Computed values

one-shot HSE06 on r²SCAN+rVV10 orbitals and geometries predicts that a T-phase (P42/nmc) ZrO2 (101) film with 6 layers of metal ions and vacuum on both sides (orientation given for a 3.6 × 3.6 × 5.2 Å bulk cell, uncapped, barium doping in the second cation plane, 1 Ba in place of Zr with 1 oxygen vacancy per 45 Å² cell) (remark: the same calculation in r2SCAN+rVV10 missed its lab check; includes the doped film's leaving its phase with the dopants in the middle) has a segregation energy from the film's middle (negative if favorable) of -0.324 eV per Ba.